Computed values

With r²SCAN, we obtain for the AgCdInSe3 (130) surface [C2221] an adsorption energy of whole H2 in r2SCAN of -0.05 eV. Calculations on the Cu2CdSiTe3Se (010) surface [Cm] with r²SCAN yield an adsorption energy of whole H2 in r2SCAN of -0.07 eV. With r²SCAN, we obtain for the (102) surface of PrCuSb2 [P4/nmm] an adsorption energy of whole H2 in r2SCAN of -0.14 eV. Calculations on the MgGaAlO4 (001) surface [Imma] with r²SCAN yield an adsorption energy of whole H2 in r2SCAN of -0.26 eV. Calculations on the Ba2La2O5 (100) surface [Pbam] with r²SCAN yield an adsorption energy of whole H2 in r2SCAN of -0.13 eV. With r²SCAN, we obtain for the MgCdGe (11-21) surface [P-62m] an adsorption energy of whole H2 in r2SCAN of -0.07 eV. With r²SCAN, we obtain for the Hf6In2N (111) surface [Fm-3m] an adsorption energy of whole H2 in r2SCAN of -0.56 eV. With r²SCAN, we obtain for the (102) surface of chalcopyrite MgSiP2 [I-42d] an adsorption energy of whole H2 in r2SCAN of -0.13 eV. With r²SCAN, we obtain for the Sc4ZrN5 (110) surface [I4/mmm] an adsorption energy of whole H2 in r2SCAN of -0.13 eV. With r²SCAN, we obtain for the Sc5HfN6 (131) surface [C2/m] an adsorption energy of whole H2 in r2SCAN of -0.09 eV. With r²SCAN, we obtain for the InTeS2 (0001) surface [R-3m] an adsorption energy of whole H2 in r2SCAN of -0.18 eV. With r²SCAN, we obtain for the V5GeSi2 (100) surface [Fmmm] an adsorption energy of whole H2 in r2SCAN of -0.33 eV.